rhombohedral HgSbAs (R3m) was studied in r2SCAN+rVV10, where its partial DOS of Hg 5d states at E$_{F}$ per eV and Hg atom equals 0.002, its partial DOS of Sb 5s states at E$_{F}$ per eV and Sb atom equals 0.025, its partial DOS of Sb 5p states at E$_{F}$ per eV and Sb atom equals 0.18, its partial DOS of As 4s states at E$_{F}$ per eV and As atom equals 0.022 and its partial DOS of As 4p states at E$_{F}$ per eV and As atom equals 0.20.
Within r2SCAN, Cu15Al4Si (P4/mmm) is found to have a partial DOS of Cu 3d states at E$_{F}$ per eV and Cu atom of 0.084, a partial DOS of Al 3p states at E$_{F}$ per eV and Al atom of 0.47 and a partial DOS of Si 3p states at E$_{F}$ per eV and Si atom of 0.46.